DFT results

| Formula | Symmetry | Case | Functional | Remark | Result |
|---|---|---|---|---|---|
| LaCoRhPt3 | Imma | - | SevenNet-0 (machine-learned potential) | not the ground state | arithmetic mean of the Voigt and Reuss shear moduli 49.80 GPa; Hill-averaged Young's modulus 135.1 GPa; highest zone-center phonon frequency of the computed cell 223.1 1/cm; ΔH_mix relative to LaRh₂Pt₃ (Cmmm) and LaCo₂Pt₃ (Cmmm) -10.81 meV/atom; ν (Hill average) 0.356; isotropic aggregate VP 4.046 km/s |
| SrTeO4 | P2/c | (010) surface, 6.0 Å film | PET-OMat-S+D3(BJ) (machine-learned potential) | - | γ_surf 0.59 J/m² |
| half-Heusler TiPtGe | - | substitutional Re impurity at the Ge site, 1 of 8 replaced | AM05 | doubtful: it includes the strain energy of another functional's geometry | substitutional energy 4.92 eV |
| MnPd₁₂Au₃ | P4/mmm, No. 123 | neutral Pd vacancy (site 2 of 5), supercell of 32 atoms | r²SCAN+rVV10 | doubtful | net spin magnetization integrated over the cell 12.57 Bohr magnetons |
| Ti₅Pd₃ | P4/mmm, No. 123 | (110) surface plane, 4.1-Å-thick slab | r2SCAN | - | work function Φ 3.77 eV |
| SC16 GaAs | Pa-3 | (001) surface, 3.5 Å film | r2SCAN | - | average distance from each atom to its closest neighbor 2.396 Å; z_max − z_min of the slab's atomic positions 2.212 Å; minimum interatomic distance 2.396 Å |
| CoPt₂Ni | I4/mmm, No. 139 | - | HSE06 | doubtful: it includes the strain energy of another functional's geometry | ΔEf -0.43 eV per atom |
| Bi₂OS₂ | Cmc2₁, No. 36 | substitutional Sn impurity at the Bi site (3-fold site), 1 of 12 replaced | r2SCAN | - | substitutional energy 0.48 eV |
| NiAgCu4Al2 | R3m | neutral Al-on-Ag antisite, 32-atom cell, from the pure elements | SevenNet-l3i5 (machine-learned potential) | - | ΔEf -0.83 eV |
| ZrTiSnS₆ | P3m1, No. 156 | substitutional Sc impurity at the Ti site, 1 of 4 replaced | HSE03 | - | computed HOMO-LUMO gap 0.000 eV |
| G-phase MnAl₁₂ | - | substitutional Li impurity at the Mn site, 1 of 4 replaced | HSE06 | doubtful: it includes the strain energy of another functional's geometry | substitutional energy 0.30 eV |
| LiCuHPS₄ | P1, No. 1 | - | r2SCAN | - | mean atomic volume 18.0 Å^3/atom |
| SnGeTe2 | Fdd2 | (100) surface, 10.8 Å film | r2SCAN | - | computed smallest valence-to-conduction band gap at the same k-point 0.302 eV |
| Cu₂HfS₃ | P2₁/m, No. 11 | - | PBEsol | - | aggregate shear-wave velocity VS 2.171 km/s; Debye characteristic temperature from elastic data 273.6 K |
| Nb₆CN₂ | - | (101̄0) slab, film thickness ~9 Å, plane indexed on the ordered lattice, W replacing the outermost Nb atoms | PBEsol | - | near-Fermi-level density of states (DOS, window half-width ≈ 0.2 eV) 0.658 states/eV per atom |
| Hf₅AlPb₂ | - | (101) slab, thickness ≈ 7 Å, Bi substituted for the outermost Pb | PBEsol | - | work function Φ 3.69 eV |